Calculated properties

## ZrGeO4 (space group I41/a)
DFT-r2SCAN results
density: 6.02 g/cc
decomposition energy ΔEd (compound minus competing phases): -15 meV per atom
E_coh: 6.29 eV per atom

## ZrGa₂Al (space group #139)
DFT-r2SCAN results
cell volume per atom: 17 A^3/atom

## SmOsIrP₂ (space group #129)
DFT-r2SCAN results
remark: 4f moments left out
total magnetic moment per atom: 0.0 μB/atom

## Pr₂ZnGeO₆ (space group #148)
DFT-r2SCAN results
density: 7.30 g/cc
decomposition energy ΔEd (compound minus competing phases): 15 meV per atom